Simulation summary

ScCu2InO4 (space group P2/m), -3% uniaxial strain along [100] by GGA-PBEsol (remark: doubtful) -> hole conductivity effective mass (directional harmonic mean) 2.139 m₀